Task: estimate the optB88-vdW//rev-vdW-DF2 result for Ir(CH$_{2}$CHCH$_{2}$)$_{3}$* → Ir(CH$_{2}$CHCH$_{2}$)$_{2}$* + CH$_{2}$CHCH$_{2}$* on CO/Ir(111) (CO precoverage = 5.6 nm⁻²) (surface cell area 1.61 nm²) (remark: the same calculation in rev-vdW-DF2 missed its lab check on clean surfaces' barriers; the barrier may be too high, as the path starts above the reactants' lowest state; any barrier to entering the layer is left out; no saddle was found on the path).
Answer: apparent barrier along the proposed path, referenced to the gas-phase reactant -0.78 eV

Task: estimate the rev-vdW-DF2 result for the reaction H2* → 2 H* on Ru(0001) precovered with 5.9 C2H5 per nm² (1.02 nm² cell) (remark: this method missed its lab check on clean surfaces' barriers; any barrier to entering the layer is left out; no saddle, as the path falls straight to the products; the top lies below the separated reactants or products).
Answer: apparent barrier along the proposed path, referenced to the gas-phase reactant -0.11 eV

Task: estimate the optB88-vdW//rev-vdW-DF2 result for the splitting of surface-bound Al(CH$_{3}$)$_{2}$Cl into surface-bound Al(CH$_{3}$)$_{2}$ and Cl on the Al/Ir-terminated (110) face of IrAl already carrying 2.9 PF$_{3}$ adsorbates per square nanometer (surface cell area 1.02 nm²) (remark: the same calculation in rev-vdW-DF2 missed its lab check on clean surfaces' barriers; no saddle was found on the path).
Answer: apparent barrier along the proposed path, referenced to the gas-phase reactant -1.28 eV

Task: estimate the rev-vdW-DF2 result for the elementary step SiH$_{3}$N(CH$_{3}$)$_{2}$* → SiH$_{2}$N(CH$_{3}$)$_{2}$* + H* on the Si termination of CoSi$_{2}$(111) at 5.4 nm⁻² Co precoverage (surface cell area 1.12 nm²) (remark: this method missed its lab check on clean surfaces' barriers; no saddle was found on the path).
Answer: apparent barrier along the proposed path, referenced to the gas-phase reactant -2.97 eV

Q: What does r2SCAN+rVV10//rev-vdW-DF2 give for the reaction Cu(iPr-amd)* → Cu* + iPr-amd* on Al-terminated θ-CuAl2(001) precovered with 16.4 H per nm² (1.83 nm² cell, iPr-amd: N,N'-diisopropylacetamidinate) (remark: the same calculation in rev-vdW-DF2 missed its lab check on clean surfaces' barriers; the surface itself rearranges; the layer rearranges into a higher form than its reference, and a lower one may exist; may include a further rebuilding of the surface; the barrier may be far too high, as the top wasn't joined to the reactant; any barrier to entering the layer is left out; no saddle, as the path falls straight to the products)?
A: The apparent barrier along the proposed path, referenced to the gas-phase reactant is -3.51 eV.

Task: estimate the rev-vdW-DF2 result for the surface step Co(CO)$_{4}$(ads) → Co(CO)$_{3}$(ads) + CO(ads) on Al/Co-terminated CoAl(110) with a preadsorbed CH$_{3}$ coverage of 4.4 nm⁻² (surface cell area 0.91 nm²) (remark: this method missed its lab check on clean surfaces' barriers; the layer rearranges into a higher form than its reference, and a lower one may exist; no saddle, and the path may rise further).
Answer: apparent barrier along the proposed path, referenced to the gas-phase reactant -3.51 eV